Calculations on a (011) slab of Ag2CdSnTe2Se2 in P1 with DFT (r2SCAN) yield a surface energy of 0.29 J/m2.